PET-OMat-S+D3(BJ) (machine-learned potential) predicts that a neutral C vacancy (next to 3 Si and 1 Ti) in TiSiC2 (space group P63mc) (32-atom cell, from the pure elements) has a formation enthalpy of 1.50 eV.

PBE predicts that a neutral Se antisite on the S site (SeS) (site 6 of 7) in Mo2S7SeW2 (space group Pm, #6) (24-atom cell, from the pure elements) (remark: doubtful: it includes the strain energy of another functional's geometry) has a formation enthalpy of 0.61 eV.

revPBE gives a neutral vacancy on the Al sublattice (VAl) in Al2MgS2Se2 (space group I41md, #109) (28-atom cell, from the pure elements) (remark: doubtful: it includes the strain energy of another functional's geometry) a formation enthalpy of 5.03 eV.

SevenNet-l3i5 (machine-learned potential) predicts that a neutral vacancy on the Mg sublattice (VMg) (site 1 of 2) in ordered Mg0.75Zn0.25O (space group R-3m, #166) (32-atom cell, from the pure elements) has a formation enthalpy of 7.12 eV.

rev-vdW-DF2 gives a neutral Se vacancy (next to 3 Mo) in WMoSe2Te2 (space group P3m1) (24-atom cell, from the pure elements) a formation enthalpy of 3.29 eV.

PET-OMat-S+D3(BJ) (machine-learned potential) predicts that a neutral Cu antisite on the Sc site (CuSc) in AlCu2O4Sc (space group P2/m, #10) (32-atom cell, from the pure elements) has a formation enthalpy of 7.32 eV.

RPBE gives a neutral vacancy on the O sublattice (VO) (next to 1 W) in α-tungsten trioxide (space group P4/nmm, #129) (32-atom cell, O-rich) (remark: doubtful: it includes the strain energy of another functional's geometry) a formation enthalpy of 3.21 eV.

PBE predicts that a neutral Se antisite on the W site (SeW) (next to 3 S and 3 Se) in Mo2S3Se5W2 (space group P3m1, #156) (36-atom cell, from the pure elements) (remark: doubtful: it includes the strain energy of another functional's geometry) has a formation enthalpy of 5.57 eV.